{"formula": "LuInAl2O6", "sg": "R3, no. 146", "xc": "DFT-LDA", "remark": "doubtful: it includes the strain energy of another functional's geometry", "energy of mixing from LuAlO3 and InAlO3 in the R3c structure [meV/atom]": 14.10}
{"formula": "MnFe", "sg": "P4/mmm, no. 123", "case": "(110) surface plane, 5.1 Å thick film", "xc": "DFT (PBEsol)", "remark": "doubtful", "mean distance to the nearest neighbour [Å]": 2.393, "distance between the film's outermost nuclei [Å]": 3.387, "shortest distance between two atoms [Å]": 2.382}
{"formula": "LiSr2CoN2", "sg": "P42/mnm, no. 136", "case": "Na atom occupying a Li lattice site, substitution level 1/4", "xc": "DFT (PBE)", "net spin moment of the cell [μB]": 8, "largest spin moment on one atom [μB]": 1.499}
{"formula": "hcp zinc", "sg": "P63/mmc, no. 194", "case": "(11-20) surface plane, 9.2 Å thick film", "xc": "PBE+D4", "remark": "doubtful: it includes the strain energy of another functional's geometry", "surface energy [J/m2]": 1.37, "expt.": "Zn (P63/mmc): mean surface energy 0.83 J/m² (solid-vapor, at the melting point)"}
{"formula": "InGaZnO4", "sg": "R3m", "case": "(11-20) surface, 8.4 Å film", "xc": "DFT (PBE)", "mean distance to the nearest neighbour [Å]": 1.968, "distance between the film's outermost nuclei [Å]": 6.913, "shortest distance between two atoms [Å]": 1.870}
{"formula": "MoCr2Ge6", "sg": "C222", "case": "(001) surface, 6.7 Å film", "xc": "DFT (PBEsol)", "remark": "doubtful", "work function [eV]": 4.57}
{"formula": "LaYN2", "sg": "P4/mmm, no. 123", "xc": "HSEsol", "remark": "doubtful: it includes the strain energy of another functional's geometry", "energy of mixing from LaN and YN in the Fm-3m structure [meV/atom]": 96.34}
{"formula": "titanium monocarbide", "sg": "P63/mmc, no. 194", "case": "(0001) surface plane, 17.2 Å thick film", "xc": "DFT (PBE)", "surface energy [J/m2]": 1.73, "expt.": "TiC (Fm-3m): mean surface energy 1.19 J/m² (polycrystal)"}
{"formula": "Cs5Cl3Br2", "sg": "Cmmm", "case": "neutral Cs vacancy (site 2 of 3), 30-atom cell", "xc": "DFT (PBEsol)", "remark": "doubtful: the moment doesn't fit the electron count, so bands are partly filled on this k-mesh", "net spin moment of the cell [μB]": 0.527, "largest spin moment on one atom [μB]": 0.122}
{"formula": "RuCoAl2", "sg": "P4/mmm, no. 123", "xc": "SevenNet-0 (machine-learned potential)", "volume [Å³/atom]": 12.7}
{"formula": "In4Ga3BAl2Sb10", "sg": "C2, no. 5", "xc": "r2SCAN meta-GGA", "mean electron mass [m_e]": 0.03}
{"formula": "alpha-germanium monoselenide", "sg": "Pnma, no. 62", "case": "sheet, N = 3 layers", "xc": "r2SCAN+rVV10", "hole mass (harmonic mean over directions) [m_e]": 0.302}
{"formula": "ThCr2B6", "sg": "Immm, no. 71", "xc": "r2SCAN+rVV10", "energy of formation [eV/atom]": -0.57}
{"formula": "HfNiSi2", "sg": "Pmn21, no. 31", "case": "(100) surface plane, 3.8 Å thick film", "xc": "DFT (PBEsol)", "surface energy [J/m2]": 1.71}
{"formula": "CdGeBr4Cl2", "case": "sheet", "xc": "DFT (PBE)", "remark": "doubtful: it includes the strain energy of another functional's geometry", "energy of mixing from CdGeBr6 and CdGeCl6 as such sheets [meV/atom]": 1.517}
{"formula": "Li2NiIn", "sg": "F-43m", "case": "neutral In-on-Li antisite (next to 4 In and 4 Li), 32-atom cell, from the pure elements", "xc": "DFT (PBE)", "remark": "doubtful: it includes the strain energy of another functional's geometry", "defect formation energy [eV]": 0.82}
{"formula": "Ti2CN", "sg": "I41/amd, no. 141", "case": "B atom occupying a C lattice site, dopant: B, 12.5%", "xc": "DFT (PBE)", "density of states within about 0.4 eV of the Fermi level [states/eV per atom]": 0.300}
{"formula": "Al2CS", "sg": "R3m", "case": "(11-20) surface, 5.2 Å film", "xc": "PBEsol+D3(BJ)", "electron affinity [eV]": 4.41}
{"formula": "ordered Si1.5Ge0.5C", "sg": "Imm2, no. 44", "case": "(100) surface plane, 8.0 Å thick film", "xc": "DFT (PBEsol)", "calculated smallest direct gap [eV]": 0.334}
{"formula": "Nb2CN", "sg": "R-3m", "case": "(11-20) surface, 6.3 Å film", "xc": "DFT (PBEsol)", "surface energy [J/m2]": 2.95}
{"formula": "scheelite-type RbTcO4", "sg": "I41/a", "case": "(001) surface, 6.5 Å film", "xc": "PET-OMat-S (machine-learned potential)", "surface energy [J/m2]": 0.12}
{"formula": "HfPd2", "sg": "I4/mmm, no. 139", "case": "(110) surface plane, 12.1 Å thick film", "xc": "DFT (PBEsol)", "calculated band gap [eV]": 0.00}
{"formula": "ordered In0.75Ga0.25As", "sg": "P-43m, no. 215", "case": "neutral In-on-As antisite defect, supercell of 32 atoms", "xc": "DFT (PBE)", "remark": "doubtful: the moment doesn't fit the electron count, so bands are partly filled on this k-mesh", "net spin moment of the cell [μB]": 0.962, "largest spin moment on one atom [μB]": 0.069}
{"formula": "SrAg4Sb2", "sg": "R-3m, no. 166", "case": "(10-10) surface plane, 4.1 Å thick film", "xc": "r2SCAN meta-GGA", "remark": "doubtful", "density of states within about 0.2 eV of the Fermi level [states/eV per atom]": 0.335}
{"formula": "niobium(IV) carbide", "sg": "F-43m, no. 216", "case": "(110) surface plane, 8.6 Å thick film", "xc": "DFT (PBE)", "work function [eV]": 3.95, "expt.": "NbC (Fm-3m): work function 3.8 eV"}
{"formula": "ZnCuSn6O8", "sg": "I4mm, no. 107", "xc": "rev-vdW-DF2", "net moment [μB/atom]": 0.02}
{"formula": "monoclinic InSe", "sg": "C2/m", "case": "sheet, 2 layers", "xc": "HSE06@PBE", "ionization energy [eV]": 5.84}
{"formula": "WNbSi4", "sg": "I41/amd, no. 141", "xc": "DFT (PBEsol)", "volume [Å³/atom]": 13.9}
{"formula": "PdSeS", "sg": "P21/c, no. 14", "xc": "DFT (PBEsol)", "energy of formation [eV/atom]": -0.29}
{"formula": "SnGeSi6O16", "sg": "C2/m, no. 12", "xc": "r2SCAN meta-GGA", "density [g/cm³]": 5.022, "mean distance to the nearest neighbour [Å]": 1.788, "lattice constant a [Å]": 11.99, "lattice constant b [Å]": 5.560, "lattice constant c [Å]": 8.531, "β of the conventional cell [°]": 134.3}
{"formula": "Pd2LiBi", "sg": "Fm-3m, no. 225", "case": "(110) surface plane, 6.8 Å thick film", "xc": "DFT (PBE)", "density of states within about 0.2 eV of the Fermi level [states/eV per atom]": 0.427}
{"formula": "ordered Ta0.8Nb0.2C", "case": "(100) film, thickness ≈ 9 Å, indexed as {211} in the underlying cubic cell, Hf substituted for the outermost Ta", "xc": "r2SCAN meta-GGA", "work function [eV]": 3.75}